Computed values

Within PBE, Tb$_3$Ni$_5$Ga (Imma) is found to have a volume of 16.9 Å³ per atom.

ordered ZnSe$_{0.5}$Te$_{0.5}$ (P3m1) was studied in Stillinger-Weber (force field), where its volume equals 25.6 Å³ per atom.

ordered Cd$_{0.5}$Zn$_{0.5}$O (P3m1) (under 5 GPa) was studied in PET-OMat-S+D3(BJ) (machine-learned potential), where its volume equals 13.7 Å³ per atom.

Within PBEsol, Nb$_4$MoN$_5$ (R$\bar{3}$m) (under 20 GPa) is found to have a volume of 9.8 Å³ per atom.